We ran r2SCAN on (0001) cleavage through a layer of substitutional Cr on Ru sites in Ru [P63/mmc] (Cr areal density 3.95 nm⁻², i.e. 1 per 4 in-plane primitive cells, uncharged cell, interlayer spacing 2.13 Å at the cut) (remark: not checked against measurements; r2SCAN probably overstates the clean faces' magnetism) and found that its change in rigid work of separation per Cr atom relative to the pure crystal is -0.30 eV, its peak tensile stress in unrelaxed cleavage is 37.7 GPa and its relative shift of the maximum traction from the pure-crystal value is -4.9 %.